Relaxed structures from a DFT study of the reaction WOF4* → WOF3* + F* on Si-terminated tetragonal WSi2(112) precovered with 6.4 Cl per nm²

They can include metastable forms and reference structures, such as a clean host or a free molecule. Learned potentials proposed many of the starting structures, and made any amorphous part.

A slab (Cl8Si60W24), relaxed in rev-vdW-DF2 with the first 48 atoms held:
92
Lattice="12.8777 0 0 -3.2607 9.6582 0 0 0 27.5" pbc="T T F"
Si 3.079 3.092 6
Si 9.518 3.092 6
Si -0.154 6.311 6
Si 6.285 6.311 6
Si 3.051 9.531 6
Si 9.49 9.531 6
Si 5.51 2.3 6.67
Si 11.949 2.3 6.67
Si 2.276 5.519 6.67
Si 8.715 5.519 6.67
Si -0.957 8.739 6.67
Si 5.482 8.739 6.67
W 1.479 1.485 7.322
W 7.918 1.485 7.322
W 4.685 4.705 7.322
W 11.124 4.705 7.322
W 1.451 7.924 7.322
W 7.89 7.924 7.322
Si 3.887 0.671 7.973
Si 10.326 0.671 7.973
Si 0.654 3.89 7.973
Si 7.093 3.89 7.973
Si 3.86 7.109 7.973
Si 10.299 7.109 7.973
Si 3.085 3.098 8.643
Si 9.524 3.098 8.643
Si -0.148 6.317 8.643
Si 6.29 6.317 8.643
Si 3.057 9.537 8.643
Si 9.496 9.537 8.643
W 5.493 2.283 9.294
W 11.932 2.283 9.294
W 2.26 5.503 9.294
W 8.699 5.503 9.294
W -0.973 8.722 9.294
W 5.465 8.722 9.294
Si 1.462 1.468 9.946
Si 7.901 1.468 9.946
Si 4.668 4.688 9.946
Si 11.107 4.688 9.946
Si 1.435 7.907 9.946
Si 7.874 7.907 9.946
Si 3.893 0.676 10.616
Si 10.332 0.676 10.616
Si 0.66 3.896 10.616
Si 7.099 3.896 10.616
Si 3.866 7.115 10.616
Si 10.304 7.115 10.616
W 3.07 3.09 11.253
W 9.509 3.09 11.253
W -0.143 6.306 11.255
W 6.296 6.306 11.256
W 3.042 9.533 11.279
W 9.481 9.533 11.28
Si 2.274 5.518 11.876
Si 8.713 5.518 11.876
Si -0.96 8.737 11.876
Si 5.48 8.736 11.876
Si 5.504 2.281 12.021
Si 11.943 2.281 12.02
Si 1.461 1.497 12.726
Si 7.9 1.498 12.725
Si 4.683 4.665 12.757
Si 11.12 4.664 12.758
Si 1.457 7.894 12.772
Si 7.896 7.895 12.771
W 3.886 7.113 13.126
W 10.325 7.113 13.127
W 3.867 0.672 13.177
W 10.305 0.672 13.175
W 0.709 3.956 13.174
W 7.149 3.956 13.175
Si 3.086 3.052 13.834
Si 9.526 3.051 13.833
Si -0.17 6.271 13.832
Si 6.27 6.274 13.833
Si 3.178 9.436 13.854
Si 9.617 9.436 13.857
Si 2.534 5.421 14.481
Si 8.973 5.422 14.481
Si -0.757 8.609 14.512
Si 5.676 8.613 14.511
Si 5.141 1.316 15.146
Si 11.577 1.32 15.144
Cl -0.091 3.132 15.452
Cl 6.349 3.129 15.453
Cl 2.447 5.431 16.571
Cl 8.895 5.425 16.571
Cl -1.009 8.47 16.584
Cl 5.412 8.485 16.582
Cl 5.036 0.797 17.132
Cl 11.459 0.809 17.131
